{"formula": "zinc-blende BrCu", "case": "+1% equibiaxial strain in (111)", "xc": "DFT-r2SCAN", "lowest optical phonon at the zone centre (negative if imaginary) [cm⁻¹]": 125.6}
{"formula": "rhombohedral AgNO₃", "sg": "#167", "xc": "DFT-PBE", "lowest optical phonon at the zone centre (negative if imaginary) [cm⁻¹]": -50.76}
{"formula": "cubic AlIr₄Mn₃", "sg": "#229", "xc": "MACE-MPA-0 (machine-learned potential)", "lowest optical phonon at the zone centre (negative if imaginary) [cm⁻¹]": 84.69}
{"formula": "SeSn", "case": "freestanding sheet", "xc": "DFT-PBEsol", "lowest optical phonon at the zone centre (negative if imaginary) [cm⁻¹]": 31.89}
{"formula": "wurtzite OZn", "sg": "#186", "case": "external pressure of 4 GPa", "xc": "DFT-PBEsol", "lowest optical phonon at the zone centre (negative if imaginary) [cm⁻¹]": 89.27}
{"formula": "orthorhombic O₃SnSr", "sg": "#74", "xc": "revPBE+D3", "lowest optical phonon at the zone centre (negative if imaginary) [cm⁻¹]": 65.29}
{"formula": "hexagonal MoN₂Ta", "sg": "#187", "xc": "PET-OMat-S (machine-learned potential)", "lowest optical phonon at the zone centre (negative if imaginary) [cm⁻¹]": 148.3}
{"formula": "orthorhombic Al₃Ru₂W₃", "sg": "#25", "xc": "PET-OMat-S (machine-learned potential)", "lowest optical phonon at the zone centre (negative if imaginary) [cm⁻¹]": -85.58}
{"formula": "trigonal N₂RuTa", "sg": "#156", "xc": "PET-MAD-S 1.6 (machine-learned potential)", "lowest optical phonon at the zone centre (negative if imaginary) [cm⁻¹]": 102.2}
{"formula": "hexagonal Ge₂Hf₃", "sg": "#194", "xc": "PET-OMAD-S (machine-learned potential)", "lowest optical phonon at the zone centre (negative if imaginary) [cm⁻¹]": -33.11}
{"formula": "trigonal ordered Cd₀.₅Hg₀.₅CuS₂", "sg": "#156", "xc": "PET-OMat-S (machine-learned potential)", "lowest optical phonon at the zone centre (negative if imaginary) [cm⁻¹]": 25.58}
{"formula": "trigonal ordered Ga₀.₇₅Al₀.₂₅As", "sg": "#156", "case": "uniaxial strain ∥ [0001]: +1.2%", "xc": "DFT-PBEsol", "lowest optical phonon at the zone centre (negative if imaginary) [cm⁻¹]": 47.78}
{"formula": "monoclinic Al₃AsPSb", "sg": "#8", "case": "+1.5% equibiaxial strain in (001)", "xc": "DFT-PBEsol", "lowest optical phonon at the zone centre (negative if imaginary) [cm⁻¹]": 76.07}
{"formula": "8H-SZn", "case": "-3% equibiaxial strain in (0001)", "xc": "DFT-PBEsol", "lowest optical phonon at the zone centre (negative if imaginary) [cm⁻¹]": 29.77, "mean electronic relative permittivity": 6.085, "long-wavelength refractive index (mean over directions)": 2.467, "birefringence (extraordinary less ordinary index)": 0.066, "observed": "unstrained SZn (phase not stated): electronic permittivity 5.13 (single crystal, square of refractive index extrapolated to long wavelength, prism refraction); unstrained SZn (wurtzite, P63mc): size of the birefringence 0.02; unstrained SZn (β, F-43m): refractive index 2.3 (300 K)"}
{"formula": "cubic ordered Mg₀.₇₅Zn₀.₂₅Te", "sg": "#221", "xc": "PET-OMat-S (machine-learned potential)", "lowest optical phonon at the zone centre (negative if imaginary) [cm⁻¹]": -47.28}
{"formula": "cubic perovskite CdCsF₃", "sg": "#221", "case": "-2% equibiaxial strain in (001)", "xc": "DFT-r2SCAN", "lowest optical phonon at the zone centre (negative if imaginary) [cm⁻¹]": 83.32}
{"formula": "GeSi5C6", "sg": "P3m1", "case": "-4.5% biaxial strain in the (0001) plane", "xc": "DFT-PBE", "lowest optical phonon at the zone centre (negative if imaginary) [cm⁻¹]": 114.9}
{"formula": "zinc-blende CdTe", "sg": "F-43m", "case": "+2% biaxial strain in the (111) plane", "xc": "CHGNet 0.3.0+D3(BJ) (machine-learned potential)", "lowest optical phonon at the zone centre (negative if imaginary) [cm⁻¹]": 108.1}
{"formula": "Sn7SSe3Te3", "sg": "Cm", "xc": "PET-OMat-S (machine-learned potential)", "lowest optical phonon at the zone centre (negative if imaginary) [cm⁻¹]": -83.56}
{"formula": "Janus SSeSn", "sg": "#156", "xc": "PBE+D3(BJ)", "lowest optical phonon at the zone centre (negative if imaginary) [cm⁻¹]": 142.3}
{"formula": "rhombohedral CSi", "sg": "#160", "xc": "DFT-PBEsol", "lowest optical phonon at the zone centre (negative if imaginary) [cm⁻¹]": 103.7}
{"formula": "tetragonal Al₂CoNi", "sg": "#123", "case": "-1.2% equibiaxial strain in (100)", "xc": "PET-OMAD-S (machine-learned potential)", "lowest optical phonon at the zone centre (negative if imaginary) [cm⁻¹]": 184.9}
{"formula": "tetragonal CN₄Ta₂W₃", "sg": "#139", "xc": "PET-MAD-S 1.6 (machine-learned potential)", "lowest optical phonon at the zone centre (negative if imaginary) [cm⁻¹]": -61.03}
{"formula": "Al2SeS", "case": "sheet, +3% biaxial strain in its plane", "xc": "DFT-PBEsol", "lowest optical phonon at the zone centre (negative if imaginary) [cm⁻¹]": 71.36}